DFT results

When orthorhombic Ti5Ni6Cu (#71) is calculated with MACE-MPA-0 (machine-learned potential) (remark: without LO-TO splitting), the highest Γ-point phonon frequency is 261 1/cm.